compound & symmetry & functional & result \\
\hline
rhombohedral BiLa$_{3}$O$_{6}$ & R$\bar{3}$ & DFT-HSE06 & calculated least direct gap 3.97 eV; calculated band gap with spin-orbit coupling 3.49 eV; density 6.66 g/cm³; energy above competing phases 59 meV/atom \\
orthorhombic lithium gallium sulfide & - & DFT-r2SCAN & magnetic moment 0.00 μB/atom \\